Computed values

PBEsol run on tricopper silicide (Cu3Si) (C2/m, #12), Bi substituting for Si, 1/8 substitution finished: density of electronic states g(E) within roughly 0.4 eV on either side of the Fermi level = 0.306 states/eV per atom
HSE06 run on CoGe2IrTa2 (Cmm2, #35) (remark: doubtful: the average over energy may be far from the value at the Fermi level itself, and can even change the other way) finished: density of electronic states g(E) within roughly 0.4 eV on either side of the Fermi level = 0.278 states/eV per atom
PET-OMat-S (machine-learned potential) run on In4RhSc5 (P4/mmm, #123), (101) facet, film thickness 12.5 Å finished: surface energy σ = 1.16 J/m^2
HSE06 run on MnFe3Ni6 (P21/m) finished: density of electronic states g(E) within roughly 0.4 eV on either side of the Fermi level = 0.227 states/eV per atom, spin polarisation near the Fermi level = -14.25 %, maximum spin magnetic moment on a single atom = 3.922 μB
HSE06 run on post-perovskite calcium iridate, Se substituting for O (4-fold site), 1/18 substitution finished: energy of substitution = 4.43 eV
PET-MAD-S 1.6 (machine-learned potential) run on As3Ga5InSb3 (Pmm2, #25) finished: heat of formation = -0.30 eV/atom
TASK run on AsGaIn5P5 (Pmm2, #25), neutral P vacancy defect (site 4 of 5), 24-atom host supercell (remark: doubtful: the moment doesn't fit the electron count, so bands are partly filled on this k-mesh) finished: total spin moment per cell = 0.872 μB, maximum spin magnetic moment on a single atom = 0.126 μB
r2SCAN+SOC run on CaGe2Pt4 (P42/mnm, #136), (001) facet, film thickness 3.9 Å (remark: doubtful: it includes the strain energy of another functional's geometry) finished: surface energy σ = 1.29 J/m^2
PBEsol run on ordered Mg2In2.5Ga0.5 (P-1, #2) finished: density of electronic states g(E) within roughly 0.2 eV on either side of the Fermi level = 0.371 states/eV per atom, isotropic shear modulus μ (Hill approximation) = 13.70 GPa, Young's modulus (Voigt–Reuss–Hill average) = 37.36 GPa, VRH Poisson's ratio = 0.364, isotropic aggregate V_P = 3.410 km s⁻¹, polycrystalline shear wave velocity = 1.577 km s⁻¹
vdW-DF-cx run on SrNi4P2 (P42/mnm), (001) surface, 8.7 Å film finished: density of electronic states g(E) within roughly 0.2 eV on either side of the Fermi level = 0.915 states/eV per atom
mTASK run on AlPo2Tl (I4/mcm, #140) finished: computed band gap = 1.03 eV
r2SCAN run on CoHfNbSi2 (C2/m, #12) finished: cell parameter a = 9.624 angstrom, b = 3.817 angstrom, cell parameter along the c axis = 9.189 angstrom, density ρ = 8.728 g/cm³, average nearest-neighbor distance ⟨d_NN⟩ = 2.404 angstrom, conventional unit cell angle β = 119.4 deg